Simulation summary

- intermetallic AuAg9In2 (Cmmm): PET-OMAD-S (machine-learned potential) lowest q = 0 optical phonon frequency ν_opt (minus sign if imaginary) 45.22 cm-1
- germanium monoxide, 2D sheet: PBEsol lowest q = 0 optical phonon frequency ν_opt (minus sign if imaginary) 119.7 cm-1
- CsGeI2Br (Pmmm), +2% (001) biaxial strain, out-of-plane dimension fixed: PBE lowest q = 0 optical phonon frequency ν_opt (minus sign if imaginary) -131.9 cm-1
- strontium hafnium ruthenium oxide (Sr2HfRuO6) (P4/mmm): SevenNet-0 (machine-learned potential) lowest q = 0 optical phonon frequency ν_opt (minus sign if imaginary) -137.5 cm-1
- AlTaO4 (Cmmm): LDA lowest q = 0 optical phonon frequency ν_opt (minus sign if imaginary) 115.8 cm-1
- cubic potassium tantalate, (111) biaxial strain, ε = +0.8%: PBEsol (remark: doubtful) lowest q = 0 optical phonon frequency ν_opt (minus sign if imaginary) 50.62 cm-1
- intermetallic Co2NiPt3 (P-3m1): EAM (force field) lowest q = 0 optical phonon frequency ν_opt (minus sign if imaginary) 79.71 cm-1
- boron antimonide, 2D sheet: PET-MAD-S 1.6 (machine-learned potential) lowest q = 0 optical phonon frequency ν_opt (minus sign if imaginary) -179.2 cm-1
- Rb2MgC2O6 (R-3m): MACE-MPA-0 (machine-learned potential) lowest q = 0 optical phonon frequency ν_opt (minus sign if imaginary) 74.35 cm-1
- CdPb3TeSe3 (Cm), on the lattice of Pb3GeTeSe3: PBE lowest q = 0 optical phonon frequency ν_opt (minus sign if imaginary) 23.65 cm-1
- lithium silver germanide (LiAg2Ge) (Fm-3m): PBE lowest q = 0 optical phonon frequency ν_opt (minus sign if imaginary) 88.27 cm-1
- GaF3 (R-3c): PBE lowest q = 0 optical phonon frequency ν_opt (minus sign if imaginary) 115.2 cm-1, ε∞ (isotropic average) 2.326, zero-frequency electronic refractive index (directional average) 1.525, double refraction (ne − no) 0.009 [experiment: refractive index = 1.457 (at 589 nm, only one index listed)]
- RuV3O8 (Pmmm): PET-OMat-S (machine-learned potential) (remark: doubtful: it relaxed to a cell whose proportions differ from the given one's by over 8%) lowest q = 0 optical phonon frequency ν_opt (minus sign if imaginary) 83.58 cm-1
- ordered In0.5Ga0.5P0.5As0.5 (P3m1): PBE+D3(BJ) lowest q = 0 optical phonon frequency ν_opt (minus sign if imaginary) 50.11 cm-1
- intermetallic TiMoCo6 (P-6m2): EAM (force field) lowest q = 0 optical phonon frequency ν_opt (minus sign if imaginary) 68.09 cm-1
- ordered AlP0.25Sb0.5As0.25 (Pmm2), at a pressure of 2 GPa: PET-MAD-S 1.6 (machine-learned potential) lowest q = 0 optical phonon frequency ν_opt (minus sign if imaginary) 62.76 cm-1